| crystal | symmetry | functional | result |
|---|---|---|---|
| tetragonal Sr<sub>2</sub>Cu<sub>2</sub>TeSeF<sub>2</sub> | No. 99 | r2SCAN shifted to the HSE06 gap | ordinary refractive index at 589 nm 2.66; c-axis refractive index at 589 nm 2.44 |
| monoclinic KSnS<sub>4</sub> | No. 14 | r2SCAN+rVV10 shifted to the HSE06 gap | refractive index at 589 nm at 20° to the c axis 2.32; refractive index at 589 nm for light polarized at 41° to a 2.45; refractive index for 589 nm light polarised parallel to the b-axis 2.56 |